ordered Sn0.75Ge0.25O2 (Immm)
functional: DFT-HSE06
calculated lowest direct bandgap: 2.895 eV

BaLuO6Br (P312)
functional: TASK
calculated lowest direct bandgap: 2.256 eV

TlAuI2 (C2/m)
functional: TPSS
calculated lowest direct bandgap: 2.315 eV

Cs2PdF3Cl (Amm2)
functional: DFT-HSE06
calculated lowest direct bandgap: 3.965 eV

ordered Ge0.2Si0.8C (R3m)
functional: DFT-HSE06
calculated lowest direct bandgap: 3.676 eV

Al4PAs3 (R3m)
functional: WC
calculated lowest direct bandgap: 1.942 eV

CuIn2PSe2 (I-4m2), external pressure of 2 GPa
functional: DFT-r2SCAN
calculated lowest direct bandgap: 0.206 eV

AlSc3O6 (R3)
functional: DFT-PBEsol
calculated lowest direct bandgap: 4.488 eV